Calculated properties

YScInN3 [I4mm], neutral N-site vacancy (next to 1 In, 4 Sc and 1 Y), 30-atom cell, from the pure elements | PET-OMat-S (machine-learned potential) | formation enthalpy 2.25 eV
AuCuSb2, (10-10)-oriented film, about 11 Å thick, with Pb for the outermost Sb | LDA | density of electronic states g(E) within roughly 0.2 eV on either side of the Fermi level 0.348 states/eV per atom